formula, symmetry, case, functional, remark, result
RbAgUS3, Cmcm, "(010) facet, Rb-terminated, with 2 S beneath", r2SCAN+rVV10, -, occupied surface-state energy referenced to the valence band top 0.18 eV; isotropic part of the surface stress tensor (positive for tension) -0.2 N/m
ScVO4 (scandium orthovanadate), Cmcm, "(010) facet, terminated by half a layer of Sc, with 2 O beneath", r²SCAN, -, occupied surface-state energy referenced to the valence band top 0.32 eV; isotropic part of the surface stress tensor (positive for tension) -1.2 N/m
orthorhombic YF3, Pnma, "(010) surface, ending in F over YF", r²SCAN, -, occupied surface-state energy referenced to the valence band top 0.21 eV; energy separation of unfilled surface states below the conduction-band bottom 0.55 eV; isotropic part of the surface stress tensor (positive for tension) 1.6 N/m
keatite (silicon(IV) oxide), P43212, "(101) facet, SiO-terminated, with O beneath", r²SCAN, -, occupied surface-state energy referenced to the valence band top 2.87 eV; energy separation of unfilled surface states below the conduction-band bottom 1.35 eV; isotropic part of the surface stress tensor (positive for tension) -0.1 N/m
SrHfVO5, C2/c, "(100) facet, O-terminated, with O and SrHfVO beneath", r2SCAN+U, -, occupied surface-state energy referenced to the valence band top 0.18 eV; isotropic part of the surface stress tensor (positive for tension) 2.0 N/m
Sm(NH2SO3)3·H2O, P-1, "(100) surface, ending in half a plane of O over O", r2SCAN+rVV10, 4f levels left out, occupied surface-state energy referenced to the valence band top 0.26 eV; isotropic part of the surface stress tensor (positive for tension) 0.6 N/m
Cd2P2O7 (cadmium diphosphate), P-1, "(001) facet, terminated by 2 O, with CdO beneath", r²SCAN, -, occupied surface-state energy referenced to the valence band top 0.58 eV; isotropic part of the surface stress tensor (positive for tension) 1.4 N/m
Rb2NaMoF6, Fm-3m, "(110) facet, terminated by 2 F, with Rb2NaMoF2 beneath", r2SCAN+U, -, occupied surface-state energy referenced to the valence band top 0.77 eV; energy separation of unfilled surface states below the conduction-band bottom 0.36 eV; isotropic part of the surface stress tensor (positive for tension) -0.2 N/m
juangodoyite Na2Cu(CO3)2, -, "(102) facet, NaO-terminated, with O beneath", r²SCAN, -, occupied surface-state energy referenced to the valence band top 0.30 eV; isotropic part of the surface stress tensor (positive for tension) 0.1 N/m
BaSi2O4(OH)2·2H2O, P21/c, "(100) surface, ending in H over half a plane of O2H2 and OH", r²SCAN, -, occupied surface-state energy referenced to the valence band top 0.18 eV; energy separation of unfilled surface states below the conduction-band bottom 0.14 eV; isotropic part of the surface stress tensor (positive for tension) 0.4 N/m
Sr2SiO3Cl2, I4/m, "(101) facet, Sr-terminated, with OCl beneath", r²SCAN, -, occupied surface-state energy referenced to the valence band top 0.70 eV; energy separation of unfilled surface states below the conduction-band bottom 0.63 eV; isotropic part of the surface stress tensor (positive for tension) 0.3 N/m
C2H5CdN3O5S, P-1, "(110) facet, H-terminated, with H, H, H, O, O, CN and H beneath", r2SCAN+rVV10, -, occupied surface-state energy referenced to the valence band top 0.30 eV; energy separation of unfilled surface states below the conduction-band bottom 0.21 eV; isotropic part of the surface stress tensor (positive for tension) 0.0 N/m